DFT results

Formula	Symmetry	Case	Method	Remark	Result
diamond cubic elemental silicon	Fd3̄m	Si interstitial, spin magnetic moments of 0 and 1 μB in charge states +2 and +1, respectively	r2SCAN	one charge is never the lowest (negative U); such barriers missed their lab check, and real ones can be far lower	classical hole trapping barrier from configuration-coordinate potential energy curves, defect charge +1 before capture 0.00 eV
reaction CH₂C(CH)N* → CH₂CN* + CH* on Al/Cu-terminated η2-CuAl(001) (axes b < c < a)	-	-	harmonic transition-state theory on RPBE//rev-vdW-DF2	-	log10 of the site-normalized backward rate constant in s⁻¹ at unit coverages, 300 °C -2.3
(101̄2) twin boundary of WC-structure TaN doped with H on an interstitial site	-	solute coverage of one atom per 0.69 nm²	PBEsol	not checked against measurements	Rice-Wang change in work of separation per solute atom, solute at its most stable site on either fracture surface (negative if embrittling) -0.98 eV
ferroelectric orthorhombic hafnium dioxide	-	C-Zr pair (C_O–Zr_Hf), charge +1, spin 1/2, on the O site with 4 Hf at a mean 2.18 Å, about C1 symmetry, nucleus: Hf with 7 O at 2.03 to 2.25 Å, 4.51 Å from the atom with the most spin	HSE06	the electron may be partly the host's own	atomic spin population (Voronoi partitioning) 0.005 electrons; site-projected net spin of p character (PAW sphere) 0.001 electrons; d-orbital spin population in the atom's PAW sphere 0.005 electrons
wurtzite AlN	P63mc	Mn on Al's site, charge -1, spin 5/2, about C3v symmetry, nucleus: N with 4 Al at 1.89 to 1.90 Å, 3.09 Å from the atom with the most spin	HSE06	-	a_iso(¹⁴N) 0.90 MHz; nitrogen-14 anisotropic hyperfine parameter (A∥ − a)/2 0.29 MHz; quadrupolar coupling constant CQ for nitrogen-14 -0.02 MHz; atomic spin population (Voronoi partitioning) 0.015 electrons; s-orbital spin population in the atom's PAW sphere 0.002 electrons; site-projected net spin of p character (PAW sphere) 0.008 electrons
gas-phase dissociative ionization e⁻ + Mg(OiPr)2 → Mg(OiPr)⁺ (rearranged) + OiPr + 2 e⁻	-	-	B2GP-PLYP-D3(BJ)//ωB97X-D3(BJ)	not checked against measurements	thermodynamic threshold energy at 0 K 11.28 eV
amorphous multicomponent oxide with In, Ga and Zn cations in a mole ratio of 10:1:1	-	O atom (bonded to 4 In; 3.82 Å from the defect) at an O vacancy holding one H (charge +1; as H on metal; the missing O was bonded to 2 In and 1 Ga; nearest metals Ga at 2.0 Å, In at 2.3 Å, In at 2.7 Å, Zn at 3.7 Å and Ga at 3.8 Å)	r2SCAN	such values missed their lab check; a learned potential made the glass	oxygen-17 quadrupolar coupling C_Q -2.69 MHz; η (EFG) 0.10
HfF₄(1̄11) slab	-	reaction Hf(NMe2)* + 3 F* → Hf vacancy + HfF3(NMe2)(g) at a top Hf atom (originally bonded to 6 F), 1.78 nm² supercell	ωB97M-V//r2SCAN+rVV10	not checked against measurements	energy cost of releasing the etch product from the surface into the gas phase 3.31 eV